Calculated properties

| compound | space group | system | theory | remark | result |
|---|---|---|---|---|---|
| Li3Zn3Ge6O16 | P21 | - | r²SCAN | - | formation energy -1.84 eV per atom |
| TaAl$_{2}$ | I4$_{1}$/amd | (118) surface plane | r²SCAN | - | surface energy 1.59 J/m² |
| Zn$_{2}$TeSe | R3m | Al incorporated on the Zn sublattice (AlZn) | a hydrogen-like model (on r2SCAN's band mass) | a hydrogen-like estimate | defect's donor level by HSE06, below the conduction-band bottom 0.02 eV; defect's deepest level by HSE06, from the nearer band edge 0.02 eV |
| Hf$_{2}$ZrN$_{4}$ | Cmcm | - | r²SCAN | - | electronic permittivity by r2SCAN 10.74 |
| Zr$_{2}$WO$_{6}$ | C2/m | (111) surface plane | r2SCAN+U+rVV10 | - | surface energy 1.26 J/m² |
| AgNiF$_{3}$ | Cmcm | - | r²SCAN | - | bulk modulus 92 GPa |
| Y$_{3}$Pd$_{2}$In$_{3}$ | Cmcm | - | r²SCAN | - | magnetic moment 0.00 μB per atom |
| KGaSi$_{2}$S$_{6}$ | P1 | - | HSE06 | - | magnetic moment 0.00 μB per atom |
| Rh2SnAs | Pmn21 | (011) surface | r²SCAN | - | surface energy 1.34 J/m² |
| La3AgN | Pnma | - | r²SCAN | - | energy of the cheapest swap of two unlike atoms 2.14 eV |
| ZrIrCu | Cmcm | - | r²SCAN | - | formation energy -0.65 eV per atom |
| Sr$_{15}$Cu$_{8}$MgIr$_{8}$O$_{48}$ | P1 | - | PBEsol | - | density 7.12 g/cm³; energy above competing phases 47 meV/atom; states at Fermi level 0.17 per eV per atom |
| Zr$_{8}$CO$_{3}$ | C2/m | (20$\bar{3}$) surface plane | r²SCAN | - | work function 3.65 eV |
| Ca$_{3}$YPt$_{4}$ | I4/mmm | (116) surface plane | r²SCAN | - | surface energy 1.02 J/m² |
| Pd$_{3}$Sb$_{2}$P | Cmc2$_{1}$ | - | r²SCAN | - | density 8.79 g/cm³; energy above competing phases 69 meV/atom; cohesive energy 3.85 eV/atom; states at Fermi level 0.42 per eV per atom |
| Mn$_{4}$Fe$_{3}$In$_{2}$ | P$\bar{1}$ | - | r²SCAN | - | formation energy 0.09 eV per atom |
| NbO(AsO$_{4}$) | P4/n | - | r2SCAN+rVV10 | - | bulk modulus 67 GPa |
| orthorhombic SrSnO$_{3}$ | Pnma | - | HSE06 | or more | least vertical distance from the electrons' band to the next, near its edge, in HSE06 3 eV |
| GeSiS4 | I-4 | Al on Si's site | r2SCAN, against HSE06's band edges | - | defect's donor level, below the conduction-band bottom 2.88 eV; defect's acceptor level, above the valence-band top 0.86 eV; defect's deepest level, from the nearer band edge 0.86 eV |
| KBaBiO4 | I4mm | - | r2SCAN+rVV10 | - | shear modulus 43 GPa; Young's modulus 111 GPa |
| LaTaO$_{4}$ | Cmc2$_{1}$ | - | r²SCAN | - | density 7.76 g/cm³; energy above competing phases -49 meV/atom; cohesive energy 7.39 eV/atom |
| defect chalcopyrite CdGa$_{2}$S$_{4}$ | I$\bar{4}$ | (103) surface plane | r²SCAN | - | surface energy 0.63 J/m² |
| Sc2GeTe4 | C2/m | - | the study of doping limits (r2SCAN, against HSE06's band edges) | - | p-type doping limit above the valence-band top 0.61 eV; n-type doping limit below the conduction-band bottom 1.03 eV; lower doping limit 0.61 eV |
| Ag$_{7}$MgAu$_{8}$F$_{32}$ | I422 | - | PBE0 | - | calculated band gap 0.00 eV |
| LiTi4N5 | I4/m | - | r²SCAN | - | magnetic moment 0.00 μB per atom |
| LiHfSe$_{2}$ | P$\bar{3}$m1 | - | r²SCAN | - | formation energy -1.47 eV per atom |
| Mg$_{8}$Zn$_{3}$GeTe$_{12}$ | P1 | - | DD-r2SCANH with spin-orbit coupling | - | calculated band gap 2.37 eV |
| Y$_{2}$Zn$_{17}$ | R$\bar{3}$m | (0001) surface plane, slab: large | r²SCAN | - | adsorption energy of Cl by r2SCAN -1.94 eV; adsorption energy of OH by r2SCAN -1.40 eV; adsorption energy of Cl less that of OH by r2SCAN -0.54 eV |
| CrRhAs | P$\bar{6}$2m | - | r²SCAN | - | shear modulus 67 GPa; Young's modulus 177 GPa |
| CaAg$_{2}$O$_{4}$ | I4$_{1}$/a | - | the study of doping limits (r2SCAN, against HSE06's band edges) | - | n-type doping limit below the conduction-band bottom -1.22 eV; p-type doping limit above the valence-band top 0.38 eV |
| (C$_{6}$H$_{13}$N$_{2}$)(H$_{2}$AsO$_{4}$)·H$_{2}$O | P$\bar{1}$ | - | r2SCAN+rVV10 | - | formation energy -0.48 eV per atom |
| Dy$_{2}$Nb$_{3}$Si$_{4}$ | P2$_{1}$/c | - | r²SCAN | - | shear modulus 102 GPa; Young's modulus 249 GPa |